As1 In6 P5 [No. 25] was studied in PET-OMAD-S (machine-learned potential), where its θ_D from the mean sound velocity equals 279.0 K.
CdAlAsS [R3m] was studied in LDA, where its θ_D from the mean sound velocity equals 303.0 K.
Al6 As1 P5 [No. 21] was studied in PET-OMAD-S (machine-learned potential), where its θ_D from the mean sound velocity equals 480.6 K.
Nb6CN2 [P-31m] was studied in MACE-MPA-0 (machine-learned potential), where its θ_D from the mean sound velocity equals 428.7 K.